DFT results

Q: What does HSE06 hybrid DFT give for monoclinic MgCdZn2TeSe3 in Pm, monoclinic?
A: The calculated energy gap is 1.30 eV.

Task: estimate the EAM (force field) result for tetragonal Ag3Cu4(100) in I4/mmm, tetragonal (slab thickness = 7.1 Å).
Answer: surface formation energy 1.20 J/m^2

Task: estimate the DFT (PBEsol) result for tetragonal CaMnFeSi2(100) in I-4m2, tetragonal (slab thickness = 3.8 Å).
Answer: surface formation energy 1.79 J/m^2

Q: What does r2SCAN meta-GGA give for a neutral iron antisite on the magnesium site in tetragonal MgRuFeP2 in I-4m2, tetragonal (25-site supercell) (remark: doubtful)?
A: The density of states within about 0.4 eV of the Fermi energy is 0.462 states/eV per atom, the DOS spin polarization near EF is -10.32 %, the net magnetic moment of the simulation cell (spin only) is 5.355 μ_B and the max. atomic spin moment ms is 3.384 μ_B.

Task: estimate the HSE06 hybrid DFT result for the (100) surface of InGa3 in I4/mmm (8.1 Å film).
Answer: WF 4.12 eV

Task: estimate the r2SCAN meta-GGA result for AuAg2 in I4/mmm.
Answer: a-axis lattice constant 2.880 angstrom and lattice parameter c 12.54 angstrom

Q: What does HSEsol give for rhombohedral BaCaF2(11-20) in R-3m, rhombohedral (slab thickness = 10.9 Å)?
A: The WF is 2.16 eV.

Task: estimate the HSE12 result for cubic NbW2Mo(110) in F-43m, cubic (slab thickness = 6.7 Å).
Answer: calculated energy gap 0.00 eV

Task: estimate the HISS result for hexagonal Au7Cu2 in P-62m, hexagonal (remark: doubtful).
Answer: density of states within about 0.4 eV of the Fermi energy 0.248 states/eV per atom

Task: estimate the r²SCAN+SOC result for orthorhombic Hf2Ta2C3N in Pmmm, orthorhombic.
Answer: density of states within about 0.4 eV of the Fermi energy 0.217 states/eV per atom

Task: estimate the r²SCAN+rVV10 result for monoclinic PdNiAu2Sn6(010) in P2_1/c, monoclinic (slab thickness = 12.8 Å).
Answer: WF 4.39 eV

Task: estimate the EAM (force field) result for tetragonal Pd4Au5 in I4/mmm, tetragonal.
Answer: shear modulus (VRH average) 35.41 GPa, Young's modulus (Voigt–Reuss–Hill average) 99.53 GPa, elastic tensor component C11 235.4 GPa, elastic tensor component C12 128.3 GPa, elastic tensor component C13 162.1 GPa and elastic tensor component C33 201.2 GPa